Calculated properties

Calculations on KCaIrH<sub>6</sub> (F-43m, no. 216) with r²SCAN yield a volume per atom of 11.8 A^3/atom.

With r²SCAN, we obtain for Ni4AgZn5 (P4/mmm) a volume per atom of 12.4 A^3/atom.

With r²SCAN, we obtain for Sc<sub>11</sub>Fe<sub>4</sub> (Fm-3m, no. 225) a volume per atom of 20.0 A^3/atom.

With r2SCAN+U+rVV10, we obtain for MnCrBr6 (C2/m) a volume per atom of 28.0 A^3/atom.

With r²SCAN, we obtain for BaSrCeZrO6 (P-1) a volume per atom of 15.5 A^3/atom.

Calculations on Al<sub>2</sub>GeS<sub>4</sub> (C2/m, no. 12) with r²SCAN yield a volume per atom of 19.2 A^3/atom.

With r²SCAN, we obtain for Ni<sub>8</sub>Al<sub>2</sub>As (Immm, no. 71) a volume per atom of 11.6 A^3/atom.

Calculations on Ba2TcH6 (Fm-3m) with r²SCAN yield a volume per atom of 14.8 A^3/atom.